Calculated properties

Task: estimate the DFT-LDA result for LaAg9Zn3 (space group P-1).
Answer: DOS within ~0.4 eV of E_F 0.400 states/eV per atom

Task: estimate the GGA-PBEsol result for Hg on the In site (3-fold site) in IrIn3 (space group Cmcm) (1 in 18).
Answer: DOS within ~0.4 eV of E_F 0.390 states/eV per atom

Task: estimate the mBEEF result for As on the Ge site in YCoRuGe2 (space group I-4m2) (10% As).
Answer: DOS within ~0.4 eV of E_F 0.409 states/eV per atom

Q: What does GGA-PBEsol give for Zn substituting for Mn in MnCo2Sn (space group Fm-3m) (1 in 8)?
A: The DOS within ~0.4 eV of E_F is 0.522 states/eV per atom, the spin polarization around the Fermi energy is 34.62 %, the total spin magnetic moment of the cell is 35.37 μB and the maximum local spin moment is 3.143 μB.

Task: estimate the HSE06+D3(BJ) result for Ti2Pt2S3Se5 (space group Pm).
Answer: DOS within ~0.4 eV of E_F 0.068 states/eV per atom

Task: estimate the r²SCAN+rVV10 result for Ba3RuCu2O9 (space group P-3m1).
Answer: DOS within ~0.4 eV of E_F 0.404 states/eV per atom, spin polarization around the Fermi energy 57.62 % and maximum local spin moment 0.938 μB

Task: estimate the r²SCAN+rVV10 result for the neutral F interstitial in TaW4S9Te (space group R3m) (45-atom cell) (remark: doubtful: the cells may differ in a second way, such as a distortion that only some of them made, so their differences needn't come from the stated change).
Answer: DOS within ~0.4 eV of E_F 0.199 states/eV per atom

Q: What does HSEsol give for a neutral Ru vacancy defect (next to 6 Ru and 8 Ti) in ScTi2Ru3 (space group P4/mmm) (54-atom cell)?
A: The DOS within ~0.4 eV of E_F is 0.308 states/eV per atom.

Task: estimate the r2SCAN meta-GGA result for Ru substituting for Co (site 1 of 4) in Co4Si5 (space group P21/m) (1 in 16).
Answer: DOS within ~0.4 eV of E_F 0.347 states/eV per atom

Q: What does r2SCAN meta-GGA give for a neutral C interstitial in GeSi7C7Sn (space group Pmm2) (32-atom cell)?
A: The DOS within ~0.4 eV of E_F is 0.194 states/eV per atom.

Q: What does SCAN+rVV10 give for Ni7Ge (space group P-6m2)?
A: The DOS within ~0.4 eV of E_F is 0.975 states/eV per atom, the spin polarization around the Fermi energy is -57.13 % and the maximum local spin moment is 0.743 μB.

Task: estimate the r2SCAN meta-GGA result for Ni on the Pt site (site 3 of 3) in Pt5Au (space group P4/mmm) (1 in 20).
Answer: DOS within ~0.4 eV of E_F 1.193 states/eV per atom, spin polarization around the Fermi energy -11.14 %, total spin magnetic moment of the cell 4.183 μB and maximum local spin moment 1.141 μB

Q: What does r²SCAN+SOC give for Sn on the Bi site in AuInBi (space group C2/m) (1 in 8)?
A: The DOS within ~0.4 eV of E_F is 0.367 states/eV per atom.

Task: estimate the rVV10 result for Gd on the Ta site (site 1 of 2) in 4Hb-tantalum disulfide (1 in 12).
Answer: DOS within ~0.4 eV of E_F 0.534 states/eV per atom, spin polarization around the Fermi energy -0.54 %, total spin magnetic moment of the cell 7.201 μB and maximum local spin moment 6.910 μB

Q: What does DFT-LDA give for Co on the Cu site in Ti3CuAl2 (space group P2/m) (1 in 4)?
A: The DOS within ~0.4 eV of E_F is 0.990 states/eV per atom.

Task: estimate the HSE06 hybrid DFT result for a neutral Sr antisite on the Ba site in BaSr (space group P63/mmc) (36-atom cell).
Answer: DOS within ~0.4 eV of E_F 1.240 states/eV per atom

Task: estimate the GGA-PBEsol result for Au4InSn2 (space group Pbam) (remark: doubtful).
Answer: DOS within ~0.4 eV of E_F 0.318 states/eV per atom

Q: What does r²SCAN+D3(BJ) give for Pt substituting for Ir in Sc4IrBi2 (space group C2/c) (1 in 4)?
A: The DOS within ~0.4 eV of E_F is 0.599 states/eV per atom.

Task: estimate the TM result for RhPt2 (space group I4/mmm).
Answer: DOS within ~0.4 eV of E_F 1.600 states/eV per atom

Q: What does mTASK give for a neutral Cr vacancy defect in Ta2CrFe (space group Fm-3m) (32-atom cell)?
A: The DOS within ~0.4 eV of E_F is 0.352 states/eV per atom.

Q: What does r²SCAN+SOC give for Sn on the Ga site (4-fold site) in YRh2Ga2 (space group Cmme) (1 in 12)?
A: The DOS within ~0.4 eV of E_F is 0.474 states/eV per atom.

Q: What does r2SCAN meta-GGA give for a neutral Rh vacancy defect in C15 YbRh2 (24-atom cell) (remark: 4f moments left out)?
A: The DOS within ~0.4 eV of E_F is 0.825 states/eV per atom, the spin polarization around the Fermi energy is -3.17 % and the maximum local spin moment is 0.056 μB.

Task: estimate the rev-vdW-DF2 result for Nb2Mo2WAl (space group Cm).
Answer: DOS within ~0.4 eV of E_F 0.837 states/eV per atom

Task: estimate the r2SCAN meta-GGA result for a neutral Ni vacancy defect (site 2 of 3) in Fe4Ni3 (space group P-1) (28-atom cell).
Answer: DOS within ~0.4 eV of E_F 0.701 states/eV per atom, spin polarization around the Fermi energy -60.58 %, total spin magnetic moment of the cell 53.52 μB and maximum local spin moment 3.010 μB

Q: What does r2SCAN meta-GGA give for a neutral N vacancy defect (site 1 of 2) in Ti8CN4 (space group R-3m) (26-atom cell)?
A: The DOS within ~0.4 eV of E_F is 0.616 states/eV per atom.

Q: What does GGA-PBEsol give for Hf2PdSi2 (space group Immm)?
A: The DOS within ~0.4 eV of E_F is 0.531 states/eV per atom.

Task: estimate the HSE06 hybrid DFT result for La6SbBi5 (space group C2/m).
Answer: DOS within ~0.4 eV of E_F 0.100 states/eV per atom

Task: estimate the GGA-PBEsol result for Zr substituting for Ti (13-fold site) in Ti4MnAu3 (space group P4/mmm) (25% Zr).
Answer: DOS within ~0.4 eV of E_F 1.012 states/eV per atom, spin polarization around the Fermi energy 2.11 %, total spin magnetic moment of the cell 1.202 μB and maximum local spin moment 0.516 μB

Q: What does HSE06 hybrid DFT give for Ti4CdAg (space group Pmmn)?
A: The DOS within ~0.4 eV of E_F is 0.549 states/eV per atom.

Task: estimate the DFT-LDA result for Sn on the Ga site in GaBSb2 (space group R3m) (25% Sn).
Answer: DOS within ~0.4 eV of E_F 0.247 states/eV per atom

Task: estimate the HSE06 hybrid DFT result for In on the Cu site in Pt7Cu (space group Fm-3m) (1 in 4).
Answer: DOS within ~0.4 eV of E_F 0.841 states/eV per atom

Q: What does AM05 give for Ni on the Pt site (site 2 of 2) in FeRh5Pt4 (space group P4/mmm) (12.5% Ni) (remark: not the ground state)?
A: The DOS within ~0.4 eV of E_F is 1.490 states/eV per atom, the spin polarization around the Fermi energy is 1.78 %, the total spin magnetic moment of the cell is 5.694 μB and the maximum local spin moment is 2.424 μB.